1. amorphous Al2O3 with 7.2 OH per nm², MoCl5 adsorbed on a full inhibitor layer of pinacolborane (bound by HBpin + H* → BC6H12O2* + H2; 2.7 per nm²), less one molecule per cell,, 1.11 nm² cell: rev-vdW-DF2//r²SCAN+rVV10 (remark: not checked against measurements; includes a rearrangement of the surface; one patch of a glass that a learned potential made; the slab has a lower form) molecular adsorption energy (negative if bound) -1.07 eV
2. amorphous Si3N4 with 4.3 NH2 and 4.3 NH per nm², reaction [C4H10O3Si]H* + MoCl5 → [C4H10O3Si]MoCl4* + HCl at a full inhibitor layer of butyltrihydroxysilane (bound by Si(nBu)(OH)3 + NH2* → SiC4H11O3* + NH3; 3.4 per nm²), 1.16 nm² cell, gas at 10 Pa: transition-state theory on r²SCAN+rVV10 (remark: not checked against measurements; from a constrained structure, not a true saddle; its edge-sharing tetrahedra may be unusually reactive; its electronic state is in doubt; one patch of a glass that a learned potential made; the slab has a lower form; with estimated vibrations) log10 of the net rate per site in s⁻¹, ignoring competing reactions (250 °C) -4.8, log10 of the net rate per site in s⁻¹, ignoring competing reactions (400 °C) -4.2, log10 of the net rate per site in s⁻¹, ignoring competing reactions (550 °C) -3.8
3. pristine Ru(0001), reaction Ru(EtCp)2 → C14H17Ru* + H* (by C-H scission; Ru(EtCp)2 = bis(ethylcyclopentadienyl)ruthenium) at a full inhibitor layer of 1-octanethiol (bound by OctSH → C8H17S* + ½ H2; 5.7 per nm²), less one molecule per cell,, cell footprint 1.57 nm²: r²SCAN+rVV10 (remark: not checked against measurements; the reference layer relaxed to a lower form) reaction energy (from the separated reactants to the adsorbed products) 0.64 eV
4. hydroxylated monoclinic ZrO2(-111), with 4.5 bridging OH per nm², carrying the product of O-H* + Ru(PhEt)(Et-chd) → O-Ru(PhEt)(Et-chd·H)*, H2 adsorbed, 1.33 nm² cell: transition-state theory on ωB97M-V//r²SCAN+rVV10 (remark: not checked against measurements) Arrhenius activation energy of molecular desorption (250 °C) 0.18 eV, log10 of the rate constant of molecular desorption in s⁻¹ (150 °C) 11.7, log10 of the rate constant of molecular desorption in s⁻¹ (250 °C) 12.2, log10 of the rate constant of molecular desorption in s⁻¹ (350 °C) 12.4, log10 of the rate constant of molecular desorption in s⁻¹ (450 °C) 12.6
5. bare C54-TiSi2(001), reaction [C2H5O]* + MoCl5 → Cl* + [C2H5O]MoCl4* at a full inhibitor layer of ethanol (bound by EtOH → C2H5O* + H*; 5.1 per nm²), less one molecule per cell,, 1.57 nm² cell: rev-vdW-DF2//r²SCAN+rVV10 (remark: not checked against measurements; from a constrained structure, not a true saddle; the slab has a lower form) transition-state energy (relative to the separated reactants) -1.08 eV, activation barrier (from the adsorbed state) 1.11 eV
6. H–Si(110) (every top-layer Si singly H-terminated), reaction GeCl4 → GeCl3* + Cl* (opening one of the surface's Si-Si bonds), 1.25 nm² supercell, gas pressure 10 Pa: transition-state theory on HSE06-D3(BJ)//r²SCAN+rVV10 (remark: r2SCAN+rVV10 missed its lab check on sticking probabilities; a lower path may exist; a structure isn't fully relaxed; with estimated vibrations) log10 of the rate constant of the reaction from the adsorbed state in s⁻¹ (250 °C) -18.7
7. clean (100) surface of TiN, tricarbonyl(trimethylenemethane)ruthenium adsorbed on a full inhibitor layer of phenylphosphonic acid (bound by PhPO3H2 → PC6H6O3* + ½ H2; 4.5 per nm²), 1.78 nm² supercell, gas pressure 10 Pa: transition-state theory on r²SCAN+rVV10 (remark: not checked against measurements; its electronic state is in doubt; with estimated vibrations) log10 of the equilibrium fractional coverage by the intact molecule, ignoring reactions (250 °C) -10.5
8. amorphous Ta2O5 with 4.7 OH per nm², reaction O-H* + MoCl5 → O-MoCl4* + HCl at a full inhibitor layer of butanethiol (bound by BuSH + OH* → C4H9S* + H2O; 3.1 per nm²), less one molecule per cell,, 1.27 nm² cell: rev-vdW-DF2//r²SCAN+rVV10 (remark: not checked against measurements; one patch of a glass that a learned potential made; the slab has a lower form) reaction energy (from the separated reactants to the separated products) -0.15 eV
9. amorphous MoO3, OH coverage 4.1 nm⁻² (native MoOx model), reaction O-H* + HfCl4 → O-HfCl3* + HCl at a full inhibitor layer of ethanol (bound by EtOH + OH* → C2H5O* + H2O; 3.4 per nm²), less one molecule per cell,, 1.46 nm² supercell, gas pressure 10 Pa: transition-state theory on HSE06-D3(BJ)//r²SCAN+rVV10 (remark: not checked against measurements; from a constrained structure, not a true saddle; one patch of a glass that a learned potential made; the products lie above the transition state; with estimated vibrations) log10 of the net rate per site in s⁻¹, ignoring competing reactions (150 °C) 0.2, log10 of the net rate per site in s⁻¹, ignoring competing reactions (250 °C) 2.8, log10 of the net rate per site in s⁻¹, ignoring competing reactions (350 °C) 2.9
10. aminated m-HfO2(001) with 3.8 bridging NH2/nm² and 3.8 bridging OH/nm², reaction Ru(tmm)(CO)3 → Ru(tmm)(CO)2* + CO (Ru(tmm)(CO)3 = tricarbonyl(trimethylenemethane)ruthenium), cell footprint 1.06 nm²: r²SCAN+rVV10 (remark: the slab has a lower form) Ru-O distance at the transition state (a bond that the reaction forms) 3.01 Å, Ru-C distance at the transition state (a bond that the reaction breaks) 2.89 Å, lower bound on the transition state's imaginary frequency 98 cm-1, zero-point correction to the transition-state energy (relative to the separated reactants) -0.04 eV
11. pristine Cu(111), reaction RuCpEt(CO)2 → Ru(C5H5)Et(CO)* + CO* (RuCpEt(CO)2 = dicarbonyl(cyclopentadienyl)(ethyl)ruthenium) at a full inhibitor layer of butanethiol (bound by BuSH → C4H9S* + ½ H2; 6.1 per nm²), less one molecule per cell,, 1.48 nm² supercell, gas pressure 10 Pa: transition-state theory on rev-vdW-DF2//r²SCAN+rVV10 (remark: not checked against measurements; with estimated vibrations) Arrhenius activation energy of the reaction from the adsorbed state (250 °C) 3.10 eV, log10 of the rate constant of the reaction from the adsorbed state in s⁻¹ (250 °C) -17.7, log10 of the reverse rate constant in s⁻¹ (250 °C) 10.2, log10 of the forward rate per site in s⁻¹, ignoring the reverse reaction (250 °C) -28.1
12. pristine Mo(110), reaction C4H10N* → C4H9* + HN* at a full inhibitor layer of butylamine (bound by BuNH2 → C4H10N* + ½ H2; 5.9 per nm²), cell footprint 1.54 nm²: r²SCAN+rVV10 (remark: this method missed its lab check on layers' densities and losses; the products may lie far above their lowest places) reaction energy (to the adsorbed products) -0.58 eV